Simulation summary

r2SCAN ΔSCF on r2SCAN+rVV10 geometries predicts that a Cl atom (in ClH2Si; bonded to Si, and to Si of the surface) of reacted SiH2Cl2 (split into ClH2Si (on N and Si) and Cl (on Si)) on bare β-Si3N4(0001) (coverage 0.67 per nm²) (remark: not checked against measurements; the surface is metastable, as it has a lower form; other products may be lower) has a core-level Cl 2p3/2 binding-energy shift (relative to Cl bonded to Si in gaseous SiH2Cl2) of 0.11 eV, an initial-state part of the Cl 2p3/2 shift (relative to Cl bonded to Si in gaseous SiH2Cl2) of 1.83 eV and a final-state (screening) part of the Cl 2p3/2 shift (relative to Cl bonded to Si in gaseous SiH2Cl2) of -1.72 eV.
RPBE ΔSCF on r2SCAN+rVV10 geometries gives a Cl atom (bonded to Ti; Cl-Ti 2.24 Å) of intact adsorbed TiCl4 on bare CoSi2(111), ending in a Si-Co-Si trilayer (coverage 0.91 per nm²) (remark: not checked against measurements; at best metastable, as a reacted form is lower) a core-level Cl 2p3/2 binding-energy shift (relative to Cl bonded to Ti in gaseous TiCl4, after adding the adsorbate-free surface's work function) of -2.94 eV.
HSE06 ΔSCF on r2SCAN+rVV10 geometries predicts that a Cl atom (bonded to Ge of the surface) of reacted SiHCl3 (split into Cl2HSi (on Ge) and Cl (on Ge)) on p(2×2) asymmetric-dimer reconstruction of clean Ge(100) (coverage 0.78 per nm²) (remark: not checked against measurements; other products may be lower) has a core-level Cl 2p3/2 binding-energy shift (relative to Cl bonded to Si in gaseous SiHCl3) of -3.51 eV.
RPBE ΔSCF on r2SCAN+rVV10 geometries gives a Cl atom (in AlCl2; bonded to Al, and to Ir of the surface) of the adsorbed product of the step AlCl3 → AlCl2* + Cl* on adsorbate-free Ir(111) (coverage 0.98 per nm²) (remark: not checked against measurements; the product may have lower forms) a core-level Cl 2p3/2 binding-energy shift (relative to Cl bonded to Al in gaseous AlCl3, after adding the adsorbate-free surface's work function) of -2.50 eV.
PBEsol ΔSCF on r2SCAN+rVV10 geometries predicts that a Cl atom (bonded to Al and 2 Ni of the surface) of reacted SiHCl3 (split into Cl2HSi (on Ni) and Cl (on Al and Ni)) on bare NiAl (110) substrate (coverage 1.08 per nm²) (remark: not checked against measurements; other products may be lower) has a core-level Cl 2p3/2 binding-energy shift (relative to Cl bonded to Si in gaseous SiHCl3, after adding the adsorbate-free surface's work function) of -2.82 eV.
RPBE ΔSCF on r2SCAN+rVV10 geometries gives a Cl atom (bonded to 3 W of the surface) of reacted MoO2Cl2 (split into ClMoO2 (on W) and Cl (on W)) on adsorbate-free W(110) (coverage 0.88 per nm²) (remark: not checked against measurements; other products may be lower) a core-level Cl 2p3/2 binding-energy shift (relative to Cl bonded to Mo in gaseous MoO2Cl2, after adding the adsorbate-free surface's work function) of -2.17 eV.
r2SCAN ΔSCF on r2SCAN+rVV10 geometries gives a Cl atom (in Cl2Hf; bonded to Hf; one of 2 alike) of the adsorbed product of the step O-H* + O-HfCl3* → (O)2HfCl2* + HCl (earlier: HfCl4 binds at O-H and loses Cl as HCl) on amorphous SiO₂ with 4.1 OH groups/nm² (coverage 0.69 per nm²) (remark: not checked against measurements; one small patch, and a learned potential made the glass; the surface is metastable, as it has a lower form; the product may have lower forms) a core-level Cl 2p3/2 binding-energy shift (relative to Cl bonded to Hf in gaseous HfCl4) of -0.77 eV, an initial-state part of the Cl 2p3/2 shift (relative to Cl bonded to Hf in gaseous HfCl4) of -0.31 eV and a final-state (screening) part of the Cl 2p3/2 shift (relative to Cl bonded to Hf in gaseous HfCl4) of -0.46 eV.
PBEsol ΔSCF on r2SCAN+rVV10 geometries predicts that a Cl atom (in Cl4Mo; bonded to Mo; one of 2 alike) of the adsorbed product of the step MoCl5 → MoCl4* + Cl* on adsorbate-free Al(111) (coverage 0.91 per nm²) (remark: not checked against measurements; the product may have lower forms) has a core-level Cl 2p3/2 binding-energy shift (relative to Cl bonded to H in gaseous HCl, after adding the adsorbate-free surface's work function) of -5.11 eV.
RPBE ΔSCF on r2SCAN+rVV10 geometries gives a Cl atom (bonded to 3 Ru of the surface) of reacted Si(nPr)Cl3 (split into C3H7Cl2Si (on Ru) and Cl (on Ru)) on adsorbate-free Ru(0001) (coverage 0.99 per nm²) (remark: not checked against measurements; other products may be lower) a core-level Cl 2p3/2 binding-energy shift (relative to Cl bonded to Si in gaseous Si(nPr)Cl3, after adding the adsorbate-free surface's work function) of -2.21 eV.
r2SCAN ΔSCF on r2SCAN+rVV10 geometries predicts that a Cl atom (bonded to Nb; Cl-Nb 2.26 Å) of intact adsorbed NbCl5 on (2×1)-reconstructed Si(100) surface with each dimer atom capped by one H (coverage 0.85 per nm²) (remark: not checked against measurements; less sure, as electrons probably drifted into a level that the hole pulls down) has a core-level Cl 2p3/2 binding-energy shift (relative to Cl bonded to Nb in gaseous NbCl5, 2.27 Å from its heavy neighbour) of -1.70 eV and a final-state (screening) part of the Cl 2p3/2 shift (relative to Cl bonded to Nb in gaseous NbCl5, 2.27 Å from its heavy neighbour) of -1.44 eV.
r2SCAN ΔSCF on r2SCAN+rVV10 geometries gives a Cl atom (bonded to Mo; one of 2 alike) of intact adsorbed MoO2Cl2 on bare GaAs(110) (coverage 0.74 per nm²) (remark: not checked against measurements; less sure, as electrons probably drifted into a level that the hole pulls down) a core-level Cl 2p3/2 binding-energy shift (relative to Cl bonded to Mo in gaseous MoO2Cl2) of -3.25 eV and a final-state (screening) part of the Cl 2p3/2 shift (relative to Cl bonded to Mo in gaseous MoO2Cl2) of -2.09 eV.
r2SCAN ΔSCF on r2SCAN+rVV10 geometries predicts that a Cl atom (bonded to Mo, and to Ni of the surface) of intact adsorbed MoO2Cl2 on bare (010) surface of NiSi (space group Pnma, b < a and b < c) (coverage 0.89 per nm²) (remark: not checked against measurements; the thin slab distorts; the surface is metastable, as it has a lower form) has a core-level Cl 2p3/2 binding-energy shift (relative to Cl bonded to Mo in gaseous MoO2Cl2, after adding the adsorbate-free surface's work function) of -3.23 eV, an initial-state part of the Cl 2p3/2 shift (relative to Cl bonded to Mo in gaseous MoO2Cl2, after adding the adsorbate-free surface's work function) of -0.64 eV and a final-state (screening) part of the Cl 2p3/2 shift (relative to Cl bonded to Mo in gaseous MoO2Cl2, after adding the adsorbate-free surface's work function) of -2.59 eV.
RPBE ΔSCF on r2SCAN+rVV10 geometries gives a Cl atom (bonded to 3 Mo of the surface; one of 2 alike) of reacted AlCl3 (split into AlCl (on Mo) and 2 × Cl (on Mo)) on adsorbate-free Mo(110) (coverage 0.89 per nm²) (remark: not checked against measurements; other products may be lower) a core-level Cl 2p3/2 binding-energy shift (relative to Cl bonded to Al in gaseous AlCl3, after adding the adsorbate-free surface's work function) of -2.44 eV.
r2SCAN ΔSCF on r2SCAN+rVV10 geometries gives a Cl atom (in Cl2Hf; bonded to Hf) of the adsorbed product of the step HfCl3* → HfCl2* + Cl* (earlier: HfCl4 dissociates at its bond to Cl) on pristine anatase TiO₂(101) (coverage 0.86 per nm²) (remark: not checked against measurements; the product may have lower forms) a core-level Cl 2p3/2 binding-energy shift (relative to Cl bonded to Hf in gaseous HfCl4) of -2.21 eV, an initial-state part of the Cl 2p3/2 shift (relative to Cl bonded to Hf in gaseous HfCl4) of -1.02 eV and a final-state (screening) part of the Cl 2p3/2 shift (relative to Cl bonded to Hf in gaseous HfCl4) of -1.19 eV.
RPBE ΔSCF on r2SCAN+rVV10 geometries gives a Cl atom (bonded to Hf, and to Ta of the surface; one of 4 alike) of intact adsorbed HfCl4 on bare cubic TaN(100), distorted (coverage 0.65 per nm²) (remark: not checked against measurements; the thin slab distorts; the surface is metastable, as it has a lower form; the slab is probably too thin, so it may be 0.4 eV off) a core-level Cl 2p3/2 binding-energy shift (relative to Cl bonded to Hf in gaseous HfCl4, after adding the adsorbate-free surface's work function) of -2.98 eV.
PBEsol ΔSCF on r2SCAN+rVV10 geometries predicts that a Cl atom (bonded to Zn of the surface) of reacted AlMe2Cl (split into C2H6Al (on O) and Cl (on Zn)) on hydroxylated w-ZnO(0001) with a bridging OH coverage of 5.6 nm⁻² (coverage 0.92 per nm²) (remark: not checked against measurements; the slab has an unscreened polarization field; other products may be lower) has a core-level Cl 2p3/2 binding-energy shift (relative to Cl bonded to Al in gaseous AlMe2Cl) of -3.73 eV.